DFT results

- LiTiAl$_6$ (Fm$\bar{3}$m), spin-orbit: if heavy: anisotropic Eliashberg theory in r²SCAN superconducting temperature by anisotropic Eliashberg theory in r2SCAN, with any correction for spin-orbit coupling 0.0 K